First-principles data

| formula | symmetry | case | method | remark | result | experiment |
|---|---|---|---|---|---|---|
| hexagonal Ga2O3 | P6_3/mmc | - | r2SCAN+D3(BJ)-ATM | - | ΔH_f -2.0 eV/atom | Ga2O3 (C2/m): formation enthalpy = -1080 kJ/mol, or -2.24 eV/atom (298 K) |
| orthorhombic CsAlSeS | Ama2 | -0.5% axial strain in the [001] direction | DFT (r2SCAN) | - | volume 36 A^3/atom | - |
| orthorhombic HfTiVN3 | Imm2 | - | DFT-PBEsol | - | ΔH_f -1.6 eV/atom | - |
| orthorhombic B4P3N | Imm2 | under biaxial strain of +3% in the (010) plane | DFT (LDA) | - | volume 15 A^3/atom | - |
| tetragonal BaZnGa3 | I-4m2 | - | AM05 | - | DOS near E_F (about ±0.2 eV) 0.341 states/eV per atom | - |
| cubic HfRuCoSi | F-43m | - | MACE-MPA-0 (machine-learned potential) | - | shear modulus (VRH average) 63.75 GPa; VRH Young's modulus 174.3 GPa; elastic stiffness c11 304.6 GPa; elastic stiffness c12 174.8 GPa; elastic stiffness c44 62.97 GPa; Poisson's ratio (Voigt–Reuss–Hill average) 0.367 | - |
| tetragonal PdCuAsO | P4/nmm | - | PBEsol+DMFT | - | computed E_gap 0.0 eV | - |
| monoclinic CdN6 | C2 | - | PET-MAD-S 1.6 (machine-learned potential) | - | ΔH_f 0.4 eV/atom | CdN6 (Pbca): formation enthalpy = 107.8 kcal/mol (298 K) |
| orthorhombic MgZn2Te3 | Imm2 | - | DFT (r2SCAN) | - | volume 30 A^3/atom | - |
| rhombohedral Pd2CuSn4 | R-3m | +1.6% equibiaxial strain in (10-10), other strain components zero | HSE12 | - | computed E_gap 0.0 eV | - |
| Cs4ZnSb2 | R-3m | - | DFT-PBEsol | - | ΔH_f -0.4 eV/atom | - |
| monoclinic ordered Ga0.25Al0.75As0.75Sb0.25 | Cm | under biaxial strain of -1.5% in the (100) plane | SevenNet-l3i5 (machine-learned potential) | - | strain-induced change in total energy 4.266 meV/atom; average in-plane stress (σ_xx + σ_yy)/2 (tensile > 0) -1.841 GPa | - |
| NbFePtPd | I-4m2 | - | DFT (r2SCAN) | without LO-TO splitting | highest phonon wavenumber at q = 0 (without LO–TO splitting) 186 1/cm | - |
| cubic V2MoCr | F-43m | - | hybrid DFT (HSE06) | without LO-TO splitting | highest phonon wavenumber at q = 0 (without LO–TO splitting) 327 1/cm | - |
| triclinic PbHfSe3 | P-1 | - | DFT (r2SCAN) | - | computed minimum direct band gap 0.783 eV | - |
| tetragonal LaZn2P2 | I4/mmm | - | HSEsol | - | computed E_gap 0.0 eV | - |
| tetragonal BaCu2O2 | I4_1/amd | +2.25% shear deformation between [001] and [100] | r2SCAN+D3(BJ) | - | wavenumber of the lowest-lying optical phonon at the Brillouin zone centre (negative if imaginary) 48.42 1/cm; mean electronic dielectric constant ε_∞ 5.602; polarization-averaged long-wavelength refractive index 2.367 | - |
| trigonal SnGe4Si | P3m1 | - | mTASK | - | computed E_gap 0.2 eV | - |
| trigonal PtTa2S3Se3 | P3m1 | - | rVV10 | without LO-TO splitting | highest phonon wavenumber at q = 0 (without LO–TO splitting) 331 1/cm | - |
| rhombohedral ZrOHI | R-3m | external pressure of 2 GPa | r2SCAN+D3(BJ) | without LO-TO splitting | highest phonon wavenumber at q = 0 (without LO–TO splitting) 1282 1/cm | - |
| tetragonal NaAlSnSe4 | I-4 | - | SCAN | - | ΔH_f -0.8 eV/atom | - |
| hexagonal CsLaO2 | P6_3/mmc | - | DFT (r2SCAN) | without LO-TO splitting | highest phonon wavenumber at q = 0 (without LO–TO splitting) 431 1/cm | - |
| tetragonal ordered CdS0.2Se0.6Te0.2 | I4mm | - | hybrid DFT (HSE06) | - | DOS near E_F (about ±0.2 eV) 0.053 states/eV per atom | - |
| monoclinic ordered AuGaTe1.5Se0.5 | C2 | under biaxial strain of -2.4% in the (001) plane | r2SCAN+D3(BJ) | - | volume 28 A^3/atom | - |
| orthorhombic Rb2Ag2TiSe4 | C222 | - | BEEF-vdW | - | ΔH_f -0.9 eV/atom | - |
| tetragonal BaSrCa2P2O | I4mm | -0.5% axial strain in the [001] direction | HISS | - | wavenumber of the lowest-lying optical phonon at the Brillouin zone centre (negative if imaginary) 84.68 1/cm | - |
| orthorhombic ordered AlP0.5Sb0.5 | Pmc2_1 | +1.2% axial strain in the [001] direction | hybrid DFT (HSE06) | - | computed E_gap 1.5 eV | - |
| tetragonal VGeSb | I4mm | lattice fixed to that of VGeAs | HSEsol | - | computed E_gap 0.0 eV | - |
| tetragonal MgBeSi2P4 | I-4 | - | DFT (r2SCAN) | - | ΔH_f -0.4 eV/atom | - |
| B20 CoSi | - | +2.4% axial strain in the [110] direction | SG4 | - | strain-induced change in total energy 5.869 meV/atom; longitudinal stress in uniaxial tension (+) or compression (−) 7.398 GPa | - |
| cubic WMo2Cr | F-43m | under biaxial strain of -1.5% in the (001) plane | BEEF-vdW | - | volume 15 A^3/atom | - |
| monoclinic CSi3 | P2/m | - | DFT-PBEsol | - | DOS near E_F (about ±0.2 eV) 0.195 states/eV per atom | - |